{"compound": "HfS2 on SiH", "method": "r2SCAN+rVV10 with HSE06 band edges", "barrier height for electrons going from SiH to HfS2 [eV]": -2.25}
{"compound": "Fm-3m KF(100) on Pna21 MgSiN2(100)", "method": "r2SCAN+rVV10", "work of separation [J m-2]": 0.825, "minimum interfacial distance [Å]": 1.70, "interface dipole barrier [eV]": -1.95}
{"compound": "hexagonal hafnium(0001)/t-ZrO2(101)", "method": "r2SCAN+rVV10", "remark": "this method failed a lab check: work of separation", "work of separation [J m-2]": 2.36}
{"compound": "(110)-oriented GaLuRu2 surface", "space_group": "Fm-3m, no. 225", "method": "r²SCAN", "vacuum work function [eV]": 4.04}
{"compound": "nickel(001)/Zr-terminated orthorhombic perovskite-type calcium zirconate (010) stack", "method": "r2SCAN+rVV10", "interface spacing [Å]": 1.65}
{"compound": "P21/m MoTe2(001) on F-43m CdSe(110), fit 2", "method": "r2SCAN+rVV10", "minimum interfacial distance [Å]": 3.49, "interface dipole barrier [eV]": -0.298}
{"compound": "cubic silver chloride (100)/monoclinic neodymium disulfide (100) heterojunction", "method": "r2SCAN+rVV10 with HSE06 band edges", "remark": "4f levels left out", "barrier height for holes going from AgCl to NdS2 [eV]": -0.696, "barrier height for electrons going from NdS2 to AgCl [eV]": 0.646}
{"compound": "trigonal magnesium chloride (0001)/trigonal MgO2H2(0001)", "method": "r2SCAN+rVV10", "work of separation [J m-2]": 0.192, "minimum interfacial distance [Å]": 2.42, "interface dipole barrier [eV]": -0.00207}
{"compound": "face-centered cubic platinum(100)/α-CaF2(111)", "method": "r2SCAN+rVV10", "minimum interfacial distance [Å]": 2.40, "interface dipole barrier [eV]": 0.939}
{"compound": "Yb3Si5/beryllium telluride (001) Schottky junction", "method": "r2SCAN with HSE06 band edges", "remark": "this method failed a lab check: a barrier's change between two contacts on one III–V crystal; this method failed a lab check: a barrier's change between two nitrides or other such compounds on Si or Ge", "Schottky barrier to the conduction band [eV]": 1.43, "Schottky barrier to the valence band [eV]": 0.979}
{"compound": "InNi3Sn", "space_group": "R-3m, no. 166", "method": "r²SCAN", "ρ [g cm⁻³]": 8.89, "energy above the convex hull of competing phases [meV atom⁻¹]": 8, "energy of cohesion [eV/atom]": 4.11, "Fermi-level density of states [per eV per atom]": 0.43}
{"compound": "hexagonal Ta2AlC(0001) contact on orthorhombic AlGaN2(010) [wurtzite (10-10)], lattice match 4", "method": "r2SCAN+rVV10 with HSE06 band edges", "remark": "this method failed a lab check: a barrier's change between two metals on one substrate", "Schottky barrier to the conduction band [eV]": 1.59, "Schottky barrier to the valence band [eV]": 2.80}
{"compound": "body-centered cubic sodium(100) contact on NaCl-type sodium iodide (100)", "method": "r2SCAN+rVV10 with HSE06 band edges", "remark": "this method failed a lab check: a barrier's change between two metals on one substrate", "Schottky barrier to the conduction band [eV]": 0.613, "Schottky barrier to the valence band [eV]": 3.86}
{"compound": "R-3m RbYS2(10-14) on Pn-3m Cu2O(110)", "method": "r2SCAN+rVV10", "work of separation [J m-2]": 1.18, "minimum interfacial distance [Å]": 2.10, "interface dipole barrier [eV]": -1.72}
{"compound": "rhombohedral alumina(0001)/rhombohedral Y6WO12(10-11) heterojunction", "method": "r2SCAN+rVV10 with HSE06 band edges", "barrier height for holes going from Al2O3 to Y6WO12 [eV]": -1.41, "barrier height for electrons going from Y6WO12 to Al2O3 [eV]": 2.37}
{"compound": "a-La0.6P0.4O1.9 gate dielectric on 4H-SiC", "method": "r2SCAN with hybrid band edges", "remark": "a learned potential made the glass", "hole injection barrier [eV]": 1.83}
{"compound": "cubic nickel monoaluminide (111)/rhombohedral indium fluoride (0001)", "method": "r2SCAN+rVV10", "minimum interfacial distance [Å]": 1.79, "interface dipole barrier [eV]": -0.735}
{"compound": "cubic rubidium oxide (111)/hexagonal sodium phosphide (0001)", "method": "r2SCAN+rVV10", "work of separation [J m-2]": 0.721, "minimum interfacial distance [Å]": 2.36, "interface dipole barrier [eV]": -1.88}
{"compound": "BiLaO12Ta2Y2", "space_group": "P2/c, no. 13", "method": "r²SCAN", "formation energy per atom [eV/atom]": -3.08}
{"compound": "trigonal hafnium diselenide (0001)/orthorhombic aluminum titanate (011)", "method": "r2SCAN+rVV10", "work of separation [J m-2]": 0.317, "minimum interfacial distance [Å]": 2.92, "interface dipole barrier [eV]": -0.571}
{"compound": "Ta4OsC3", "space_group": "P63/mmc", "method": "r²SCAN", "shear modulus [GPa]": 154, "Young's modulus E [GPa]": 397}
{"compound": "cubic beryllium selenide (110)/sillenite-type Bi12GeO20(110)", "method": "r2SCAN+rVV10", "work of separation [J m-2]": 0.890, "minimum interfacial distance [Å]": 1.57, "interface dipole barrier [eV]": 1.80}
{"compound": "chromium(110)/olivine-type magnesium orthosilicate (100) stack", "method": "r2SCAN+rVV10 with HSE06 band edges", "Schottky barrier to the conduction band [eV]": 2.42}
{"compound": "palladium diselenide/hafnium diselenide bilayer", "method": "r2SCAN+rVV10", "interface binding energy [meV/Å²]": 14.2, "interlayer separation [Å]": 3.30, "interfacial dipole step ΔV [eV]": -0.0321}
{"compound": "scheelite zirconium germanate (001)/scheelite hafnium germanate (001)", "method": "r2SCAN+rVV10", "work of separation [J m-2]": 2.83, "minimum interfacial distance [Å]": 2.25, "interface dipole barrier [eV]": -0.180}
{"compound": "rutile-type iridium oxide (100)/orthorhombic La3TaO7(001)", "method": "r2SCAN+rVV10", "minimum interfacial distance [Å]": 1.99, "interface dipole barrier [eV]": 0.558}
{"compound": "trigonal calcium metaantimonate (10-11)/rhombohedral MgB9N(10-11) heterojunction", "method": "r2SCAN+rVV10 with HSE06 band edges", "barrier height for holes going from CaSb2O6 to MgB9N [eV]": -2.98, "barrier height for electrons going from MgB9N to CaSb2O6 [eV]": -0.534}
{"compound": "Fm-3m LiF(100) on Pnma SrSnO3(010)", "method": "r2SCAN+rVV10", "work of separation [J m-2]": 1.22, "minimum interfacial distance [Å]": 2.00, "interface dipole barrier [eV]": -0.818}
{"compound": "rhombohedral strontium cyanamide (01-12)/tetragonal copper indium sulfide (110)", "method": "r2SCAN+rVV10", "work of separation [J m-2]": 0.933, "minimum interfacial distance [Å]": 2.17, "interface dipole barrier [eV]": -2.28}
{"compound": "monoclinic dicopper tin trisulfide (010)/monoclinic copper germanium sulfide (010)", "method": "r2SCAN+rVV10", "work of separation [J m-2]": 1.31, "minimum interfacial distance [Å]": 2.25, "interface dipole barrier [eV]": 0.123}
{"compound": "BeGeN2", "space_group": "Pna21, no. 33", "method": "r²SCAN", "formation energy per atom [eV/atom]": -0.75}
{"compound": "SnSe2 on HfSeS", "method": "r2SCAN+rVV10", "interface binding energy [meV/Å²]": 13.1, "interlayer separation [Å]": 3.38, "interfacial dipole step ΔV [eV]": -0.0264}